According to PBEsol on r²SCAN geometries, vacancy-assisted Fe migration in hexagonal HfB2 (hafnium diboride) (P6/mmm) (replacing hafnium, with a hafnium-site vacancy as its partner) (remark: not checked against measurements; an upper bound; activation energies built on it missed their lab check) has a migration barrier within the (001) plane of 5.11 eV and a peak energy of the highest impurity–vacancy exchange step, measured from the most strongly bound impurity–vacancy pair of 2.24 eV. According to harmonic transition-state theory on optB88-vdW//rev-vdW-DF2, the reaction Ir(EtCp)(chd)* → Ir(chd)* + (EtCp)* on Ir(211) precovered with 7.7 NH per nm² (1.82 nm² cell, chd: 1,3-cyclohexadiene) (remark: the same calculation in rev-vdW-DF2 missed its lab check on clean surfaces' barriers; may be too fast, as any rise to the separated fragments isn't counted) has a log10 of the reactive sticking probability at 300 °C, assuming no blocking by the layer of 0.0.